DFT results

compound & system & theory & remark & charge state stable throughout the band gap of amorphous Si₃N₄ [e] \\
\hline
N dangling bond (backed by two Si) with added H near the interface of SiO2 on Si3N4 & d_int = 6.6 Å (in a-Si₃N₄, from interface #2) & TASK & one site in one model; shallow levels aren't counted; a lower structure may be missing & 0.00 \\